* low-density amorphous structure of InGaZnO4 at 4.75 grams per cubic centimetre, O atom (bonded to 1 In and 2 Ga at 1.87 to 2.14 Å), pristine, quenched model 3: r²SCAN with semicore states (remark: such values missed their lab check; a learned potential made the glass) C_Q(¹⁷O) 6.15 MHz